DFT results

BaSrIn [Pnma] / DFT-r2SCAN / mean Bader atomic volume of barium: 35.1 Å³ / mean Bader atomic volume of strontium: 27.2 Å³ / mean Bader atomic volume of indium: 63.9 Å³